Computed values

amorphous indium gallium zinc oxide with an atomic ratio of In:Ga:Zn = 3:2:1, O atom (bonded to 2 In and 1 Ga; 3.20 Å from the defect) at an O vacancy holding one H (charge -1; as H on metal; the missing O was bonded to 2 In and 1 Ga; nearest metals In at 1.9 Å, In at 2.1 Å, Ga at 2.4 Å, Ga at 3.3 Å and Ga at 3.4 Å) by r²SCAN (remark: such values missed their lab check; a learned potential made the glass; it may ionize in a larger cell; metals trap two of the electrons, and in HSE06 such forms are almost never as stable as charge +1) => ¹⁷O QCC (C_Q) 5.15 MHz, electric field gradient asymmetry parameter 0.28